Simulation summary

rhombohedral KRhSe$_{2}$ (space group R3m, no. 160), ε$_{biax}$ = -1.5% in the (0001) plane; hybrid DFT (HSE06); theoretical smallest direct gap 2.057 eV; energy relative to the unstrained cell 4.648 meV/atom; mean in-plane stress, positive in tension -2.191 GPa
HgSc4As4Se (space group R3m), -3% [11-20] uniaxial strain; hybrid DFT (HSE06); theoretical smallest direct gap 1.954 eV; energy relative to the unstrained cell 2.740 meV/atom; uniaxial stress, positive in tension -1.061 GPa